DFT results

Task: estimate the r2SCANh result for InAl3Sb2As2 [R3m] (-0.75% biaxial strain in the (0001) plane).
Answer: computed lowest direct bandgap 0.589 eV